r²SCAN run on CaLaO₂(O₂) (Cm, No. 8) (remark: may be too low, without LO-TO splitting) finished: max. phonon frequency = 1137 cm^-1
r²SCAN run on AgGe₂As₃ (Cc, No. 9) (remark: may be too low, without LO-TO splitting) finished: max. phonon frequency = 279 cm^-1
r²SCAN run on GaBF₄ (Pnma, No. 62) finished: max. phonon frequency = 1153 cm^-1, highest LO phonon frequency at Γ = 1153 cm^-1, ⟨ωph⟩ = 377 cm^-1, equivalent Debye temperature for the first phonon frequency moment = 724 K, maximum phonon gap = 232 cm^-1, ZPE = 70.2 meV atom⁻¹
r2SCAN+rVV10 run on Hf(SO₄)₂·4H₂O (Fddd, No. 70) finished: max. phonon frequency = 3469 cm^-1, ⟨ωph⟩ = 905 cm^-1, equivalent Debye temperature for the first phonon frequency moment = 1736 K, maximum phonon gap = 1553 cm^-1, ZPE = 168.3 meV atom⁻¹, specific isochoric heat capacity cv at T = 298 K = 0.675 J/g·K
r²SCAN run on yttrium platinum boride YPt₂B (P6₂22, No. 180) (remark: may be too low, without LO-TO splitting) finished: max. phonon frequency = 698 cm^-1
r²SCAN run on CaGa₂As₂O₇ (R32, No. 155) finished: max. phonon frequency = 979 cm^-1, highest LO phonon frequency at Γ = 979 cm^-1, ⟨ωph⟩ = 355 cm^-1, equivalent Debye temperature for the first phonon frequency moment = 681 K, maximum phonon gap = 210 cm^-1, ZPE = 66.1 meV atom⁻¹
r²SCAN run on spinel CdIn2O4 (Fd-3m) finished: max. phonon frequency = 602 cm^-1, ⟨ωph⟩ = 309 cm^-1, equivalent Debye temperature for the first phonon frequency moment = 593 K, maximum phonon gap = 13 cm^-1, ZPE = 57.4 meV atom⁻¹, specific isochoric heat capacity cv at T = 298 K = 0.348 J/g·K
r²SCAN run on TmBi2O4I (P4/mmm) finished: max. phonon frequency = 578 cm^-1, ⟨ωph⟩ = 247 cm^-1, equivalent Debye temperature for the first phonon frequency moment = 473 K, maximum phonon gap = 0 cm^-1, ZPE = 45.9 meV atom⁻¹, specific isochoric heat capacity cv at T = 298 K = 0.221 J/g·K
r²SCAN run on cobalt manganese selenide Co₄MnSe₈ (F4̄3m, No. 216) finished: max. phonon frequency = 280 cm^-1, ⟨ωph⟩ = 179 cm^-1, equivalent Debye temperature for the first phonon frequency moment = 343 K, maximum phonon gap = 8 cm^-1, ZPE = 33.3 meV atom⁻¹, specific isochoric heat capacity cv at T = 298 K = 0.328 J/g·K
r²SCAN run on palladium platinum fluoride PdPtF₆ (P2₁/c, No. 14) finished: max. phonon frequency = 611 cm^-1, highest LO phonon frequency at Γ = 611 cm^-1, ⟨ωph⟩ = 291 cm^-1, equivalent Debye temperature for the first phonon frequency moment = 558 K, maximum phonon gap = 183 cm^-1, ZPE = 54.1 meV atom⁻¹
r²SCAN run on ZnO (zinc monoxide) (R3m, No. 160) finished: max. phonon frequency = 563 cm^-1, highest LO phonon frequency at Γ = 563 cm^-1, ⟨ωph⟩ = 318 cm^-1, equivalent Debye temperature for the first phonon frequency moment = 611 K, maximum phonon gap = 117 cm^-1, ZPE = 59.2 meV atom⁻¹ [experimental value: ZnO (P63mc): Debye temperature 416 K; ZnO (wurtzite, P63mc): zone-centre LO phonon 591 cm⁻¹ (E1, bulk, Raman spectroscopy)]
r²SCAN run on Zr-Mn-Sn compound ZrMn₆Sn₆ (P6/mmm, No. 191) finished: max. phonon frequency = 270 cm^-1, ⟨ωph⟩ = 140 cm^-1, equivalent Debye temperature for the first phonon frequency moment = 269 K, maximum phonon gap = 0 cm^-1, ZPE = 26.1 meV atom⁻¹, specific isochoric heat capacity cv at T = 298 K = 0.274 J/g·K
r²SCAN run on Dy-Ni-Cd compound DyNi₄Cd (F4̄3m, No. 216) finished: max. phonon frequency = 299 cm^-1, ⟨ωph⟩ = 162 cm^-1, equivalent Debye temperature for the first phonon frequency moment = 312 K, maximum phonon gap = 12 cm^-1, ZPE = 30.2 meV atom⁻¹, specific isochoric heat capacity cv at T = 298 K = 0.278 J/g·K
r²SCAN run on La-Au compound LaAu (Cmcm, No. 63) finished: max. phonon frequency = 123 cm^-1, ⟨ωph⟩ = 79 cm^-1, equivalent Debye temperature for the first phonon frequency moment = 151 K, maximum phonon gap = 0 cm^-1, ZPE = 14.6 meV atom⁻¹, specific isochoric heat capacity cv at T = 298 K = 0.147 J/g·K
r²SCAN run on AgPS₃ (C2/m, No. 12) finished: max. phonon frequency = 635 cm^-1, highest LO phonon frequency at Γ = 635 cm^-1, ⟨ωph⟩ = 235 cm^-1, equivalent Debye temperature for the first phonon frequency moment = 451 K, maximum phonon gap = 71 cm^-1, ZPE = 43.7 meV atom⁻¹
r²SCAN run on lithium tantalum oxide Li₅TaO₅ (C2/m, No. 12) finished: max. phonon frequency = 886 cm^-1, highest LO phonon frequency at Γ = 828 cm^-1, ⟨ωph⟩ = 391 cm^-1, equivalent Debye temperature for the first phonon frequency moment = 750 K, maximum phonon gap = 28 cm^-1, ZPE = 72.7 meV atom⁻¹
r2SCAN+U run on calcium vanadium fluoride CaVF₆ (P1̄, No. 2) finished: max. phonon frequency = 723 cm^-1, highest LO phonon frequency at Γ = 723 cm^-1, ⟨ωph⟩ = 283 cm^-1, equivalent Debye temperature for the first phonon frequency moment = 543 K, maximum phonon gap = 71 cm^-1, ZPE = 52.7 meV atom⁻¹
r²SCAN run on scandium iridium silicide ScIr₃Si₇ (R3̄c, No. 167) (remark: may be too low, without LO-TO splitting) finished: max. phonon frequency = 471 cm^-1
r²SCAN run on calcium magnesium manganese sulfide CaMg₂MnS₄ (I4/mmm, No. 139) finished: max. phonon frequency = 386 cm^-1, highest LO phonon frequency at Γ = 386 cm^-1, ⟨ωph⟩ = 200 cm^-1, equivalent Debye temperature for the first phonon frequency moment = 384 K, maximum phonon gap = 0 cm^-1, ZPE = 37.2 meV atom⁻¹
r²SCAN run on tantalum germanide TaGe (P2₁3, No. 198) finished: max. phonon frequency = 279 cm^-1, ⟨ωph⟩ = 163 cm^-1, equivalent Debye temperature for the first phonon frequency moment = 312 K, maximum phonon gap = 30 cm^-1, ZPE = 30.3 meV atom⁻¹, specific isochoric heat capacity cv at T = 298 K = 0.186 J/g·K
r²SCAN run on zirconium copper phosphide ZrCu₂P₂ (P3̄m1, No. 164) finished: max. phonon frequency = 386 cm^-1, ⟨ωph⟩ = 213 cm^-1, equivalent Debye temperature for the first phonon frequency moment = 408 K, maximum phonon gap = 89 cm^-1, ZPE = 39.6 meV atom⁻¹, specific isochoric heat capacity cv at T = 298 K = 0.402 J/g·K
r²SCAN run on sodium barium tantalum oxide NaBa₃TaO₆ (R3̄c, No. 167) finished: max. phonon frequency = 703 cm^-1, ⟨ωph⟩ = 259 cm^-1, equivalent Debye temperature for the first phonon frequency moment = 496 K, maximum phonon gap = 94 cm^-1, ZPE = 48.1 meV atom⁻¹, specific isochoric heat capacity cv at T = 298 K = 0.329 J/g·K
r2SCAN+rVV10 run on BaAg₂SiSe₂S₂ (C2, No. 5) finished: max. phonon frequency = 541 cm^-1, highest LO phonon frequency at Γ = 541 cm^-1, ⟨ωph⟩ = 169 cm^-1, equivalent Debye temperature for the first phonon frequency moment = 325 K, maximum phonon gap = 92 cm^-1, ZPE = 31.5 meV atom⁻¹
r²SCAN run on Mg2ZnBN3 (P63/mmc) finished: max. phonon frequency = 1868 cm^-1, ⟨ωph⟩ = 465 cm^-1, equivalent Debye temperature for the first phonon frequency moment = 891 K, maximum phonon gap = 634 cm^-1, ZPE = 86.4 meV atom⁻¹, specific isochoric heat capacity cv at T = 298 K = 0.728 J/g·K
r2SCAN+rVV10 run on LiAsF₆·3H₂O (P6₃mc, No. 186) finished: max. phonon frequency = 3810 cm^-1, highest LO phonon frequency at Γ = 3810 cm^-1, ⟨ωph⟩ = 821 cm^-1, equivalent Debye temperature for the first phonon frequency moment = 1574 K, maximum phonon gap = 2043 cm^-1, ZPE = 152.6 meV atom⁻¹
r²SCAN run on cubic holmia finished: max. phonon frequency = 615 cm^-1, highest LO phonon frequency at Γ = 613 cm^-1, ⟨ωph⟩ = 309 cm^-1, equivalent Debye temperature for the first phonon frequency moment = 594 K, maximum phonon gap = 53 cm^-1, ZPE = 57.5 meV atom⁻¹ [experimental value: Debye temperature 376.9 K (Mn2O3 type, polycrystal, 298 K, from elastic constants)]
r²SCAN run on perovskite calcium metaplumbate (remark: has imaginary modes) finished: max. phonon frequency = 623 cm^-1, highest LO phonon frequency at Γ = 623 cm^-1
r2SCAN+rVV10 run on tetragonal thallium monosulfide (I4/mcm, No. 140) finished: max. phonon frequency = 304 cm^-1, ⟨ωph⟩ = 128 cm^-1, equivalent Debye temperature for the first phonon frequency moment = 246 K, maximum phonon gap = 33 cm^-1, ZPE = 23.8 meV atom⁻¹, specific isochoric heat capacity cv at T = 298 K = 0.201 J/g·K
r²SCAN run on NaCl-type silver monofluoride (remark: has imaginary modes; may be too low, without LO-TO splitting) finished: max. phonon frequency = 282 cm^-1
r2SCAN+U run on MnSn(PO₄)₂ (P2₁/m, No. 11) finished: max. phonon frequency = 1283 cm^-1, highest LO phonon frequency at Γ = 1281 cm^-1, ⟨ωph⟩ = 483 cm^-1, equivalent Debye temperature for the first phonon frequency moment = 926 K, maximum phonon gap = 183 cm^-1, ZPE = 89.8 meV atom⁻¹
r²SCAN run on PbSb2O6 (P-31m) finished: max. phonon frequency = 674 cm^-1, highest LO phonon frequency at Γ = 674 cm^-1, ⟨ωph⟩ = 360 cm^-1, equivalent Debye temperature for the first phonon frequency moment = 691 K, maximum phonon gap = 96 cm^-1, ZPE = 67.0 meV atom⁻¹
r2SCAN+rVV10 run on α-SnS (Pnma) finished: max. phonon frequency = 292 cm^-1, ⟨ωph⟩ = 149 cm^-1, equivalent Debye temperature for the first phonon frequency moment = 287 K, maximum phonon gap = 44 cm^-1, ZPE = 27.8 meV atom⁻¹, specific isochoric heat capacity cv at T = 298 K = 0.314 J/g·K [experimental value: Debye temperature 270 K (orthorhombic, 80 K)]